First-principles data

Mn₂CoPd [P4/mmm, no. 123], (110) surface, 6.2 Å thick | PET-OMat-S (machine-learned potential) | specific surface energy 1.80 J m⁻²
TaWSi4 [Cmmm], (010) surface, 4.0 Å film | GGA-PBE (remark: doubtful: it includes the strain energy of another functional's geometry) | specific surface energy 2.28 J m⁻²
sphalerite zinc(II) selenide, (110) surface, 8.0 Å thick | PBE+D4 (remark: doubtful: it includes the strain energy of another functional's geometry) | specific surface energy 0.53 J m⁻²; vs expt.: surface energy = 0.6 J/m² ((110) face, fracture energy, fracture experiments)
GaAlNAs [R3m, no. 160], (112̄0) surface, 5.3 Å thick | GGA-PBEsol | specific surface energy 0.54 J m⁻²
yttrium niobate [P2/c, no. 13], (010) surface, 10.8 Å thick | GGA-PBEsol (remark: doubtful: the result may have an error that comes from the set-up or the analysis) | specific surface energy 1.45 J m⁻²
LaTeF [P4/nmm, no. 129], (100) surface, 10.6 Å thick | GGA-PBEsol | specific surface energy 0.63 J m⁻²
reidite (zirconium orthosilicate) [I4₁/a, no. 88], (001) surface, 10.5 Å thick | PET-OMAD-S (machine-learned potential) | specific surface energy 1.05 J m⁻²
Al₆As₂PSb₃ [Cm, no. 8], (010) surface, 12.5 Å thick | CHGNet 0.3.0 (machine-learned potential) | specific surface energy 0.34 J m⁻²
Ru₂Co₃Si₅ [P4/mmm, no. 123], (110) surface, 4.1 Å thick | SevenNet-0 (machine-learned potential) | specific surface energy 0.97 J m⁻²
CdHgSSe [R3m, no. 160], (112̄0) surface, 4.2 Å thick | GGA-PBEsol | specific surface energy 0.24 J m⁻²
In₂BAs₃ [Imm2, no. 44], (100) surface, 9.8 Å thick | GGA-PBEsol | specific surface energy 0.41 J m⁻²
ordered Mg₀.₂₅Zn₀.₇₅O [P3m1, no. 156], (112̄0) surface, 4.9 Å thick | PET-OMAD-S (machine-learned potential) | specific surface energy 1.19 J m⁻²
C40 tantalum disilicide, (0001) surface, 8.7 Å thick | DFT-LDA | specific surface energy 2.68 J m⁻²
ordered Ge₀.₅Si₀.₅O₂ [C222₁, no. 20], (110) surface, 15.0 Å thick | GGA-PBEsol | specific surface energy 0.96 J m⁻²
Ga3Al2PAs4 [R3m], (11-20) surface, 6.0 Å film | PBE+D3(BJ) (remark: doubtful: it includes the strain energy of another functional's geometry) | specific surface energy 0.95 J m⁻²
SnGeS2 [Cm], (010) surface, 7.8 Å film | SevenNet-l3i5 (machine-learned potential) | specific surface energy 0.19 J m⁻²
MgCdHg₃S₅ [Imm2, no. 44], (100) surface, 6.2 Å thick | CHGNet 0.3.0 (machine-learned potential) | specific surface energy 0.18 J m⁻²
SnGeSb₂Te₅ [Cm, no. 8], (010) surface, 9.3 Å thick | PET-OMAD-S (machine-learned potential) | specific surface energy 0.21 J m⁻²
α-molybdenum diboride, (112̄0) surface, 9.1 Å thick | GGA-PBEsol | specific surface energy 2.51 J m⁻²
LiCrSSe [R3m, no. 160], (112̄0) surface, 7.2 Å thick | AM05 (remark: doubtful: it includes the strain energy of another functional's geometry) | specific surface energy 0.77 J m⁻²
TiPtSi2 [Pmn21], (100) surface, 7.1 Å film | PET-OMAD-S (machine-learned potential) | specific surface energy 1.36 J m⁻²
NbReSi [P-62m], (10-10) surface, 5.9 Å film | CHGNet 0.3.0 (machine-learned potential) | specific surface energy 1.43 J m⁻²
YScInN3 [Imm2], (100) surface, 8.4 Å film | PET-OMat-S (machine-learned potential) | specific surface energy 2.07 J m⁻²
Cu3Au-type AuAg₃, (111) surface, 9.6 Å thick | PBE+D4 (remark: doubtful: it includes the strain energy of another functional's geometry) | specific surface energy 1.28 J m⁻²